First-principles data

reaction 11/8 Mo5Si3(s) + MoO2Cl2(g) → 21/8 Mo3Si(s) + SiO2(s) + 1/2 SiCl4(g) by optB88-vdW//rev-vdW-DF2 (remark: this method missed its lab check, putting depositions too far uphill) → electronic reaction energy -4.11 eV, reaction free energy with each gas at 1 bar (200 °C) -3.34 eV, reaction free energy with each gas at 1 bar (300 °C) -3.20 eV, reaction free energy with each gas at 1 bar (400 °C) -3.05 eV
In-Ga-O in the amorphous phase (In:Ga at. ratio 2:1), O atom (bonded to 4 In; 3.40 Å from the defect) at an O vacancy holding one H (charge -1; as H on metal; the missing O was bonded to 4 In; nearest metals In at 2.1 Å, In at 2.2 Å, In at 2.3 Å, In at 2.4 Å and Ga at 2.7 Å) by DFT-r2SCAN (remark: such values missed their lab check; a learned potential made the glass; it may ionize in a larger cell; metals trap two of the electrons, and in HSE06 such forms are almost never as stable as charge +1) → quadrupole coupling C_Q of ¹⁷O 2.14 MHz, field-gradient asymmetry η 0.61
ZB InP, defect pair of a hydrogen interstitial defect and a boron-for-indium substitution, charge 0, spin 1/2, about C3v symmetry, nucleus: In with 4 P at 2.54 to 2.55 Å, 2.54 Å from the atom with the most spin, mean of 3 alike by DFT-HSE06 (remark: this charge is never the stable one; the isotropic part lacks core polarization) → isotropic ¹¹⁵In hyperfine coupling a -79.8 MHz, axial ¹¹⁵In hyperfine coupling b (A∥ = a + 2b) -1.95 MHz
atomic N adsorbed on GaN(10-10), with one OH on each top Ga and one H on each top N, adsorbate loading of 1.01 per nm² by ωB97M-V//r2SCAN+rVV10 (remark: not checked against measurements; at best metastable, as a reacted form is lower in r2SCAN+rVV10; a bond of the surface opens) → adsorption energy (negative if bound) -0.88 eV, adsorption energy (against half a free N2 molecule) 4.12 eV